Ag at the [1-10]-tilt Σ11 (113) symmetric grain boundary in fcc Ir, substituting for Ir, 8.16 solute atoms per nm² | r2SCAN + Landauer transport (remark: this method missed its lab check on pure metals' clean boundaries; may not be converged) | specific resistance added to the clean boundary's: 0.528 fΩ m² | specific resistance: 0.812 fΩ m² | mean electron reflection probability: 62.3 % | Landauer conductance per area: 0.7667 ×10¹⁵ S/m²
substitutional Sn on Al sites at the Σ3 (112)[1-10] STGB in CsCl-structured NiAl, 1.24 solute atoms per nm² | PBEsol + Landauer transport (remark: the same calculation in r2SCAN missed its lab check on pure metals' clean boundaries; may not be converged) | specific resistance added to the clean boundary's: 0.021 fΩ m² | specific resistance: 0.302 fΩ m² | mean electron reflection probability: 24.1 % | Landauer conductance per area: 0.7979 ×10¹⁵ S/m²